{"formula": "Sb at the Σ7 (321)[-111] symmetric tilt grain boundary in bcc Mo", "case": "one solute atom per 0.93 nm²", "xc": "r2SCAN meta-GGA", "remark": "not checked against measurements", "E_seg^FS (substitutional site in bulk Mo → as-cleaved surface site, negative = bound) [eV]": -2.43}
{"formula": "Mn-segregated Mo(110)/wz-AlN(000-1) coincidence interface, N-terminated", "case": "interfacial solute density of one atom per 0.84 nm², 6:5 surface cells in coincidence at 19.5°, AlN side strained by 1.4% and -0.6%", "xc": "r2SCAN meta-GGA", "remark": "not checked against measurements; an idealized interface, with no sites tried inside the AlN", "E_seg,FS (solute, bulk Mo substitutional site to Mo fracture surface, negative if bound) [eV]": -0.62}
{"formula": "Nb at the coincidence interface of Mo(110) with Ti(0001)", "case": "one solute atom per 1.05 nm², matched at 15:14 surface cells, rotated by 0.4°, Ti strained by 1.4% and -0.6%", "xc": "r2SCAN meta-GGA", "remark": "not checked against measurements; an idealized interface, with no sites tried inside the Ti; the partner has distorted; may depend strongly on the coverage; the host has moments that may be an artifact", "E_seg,FS (solute, bulk Mo substitutional site to Mo fracture surface, negative if bound) [eV]": -0.19}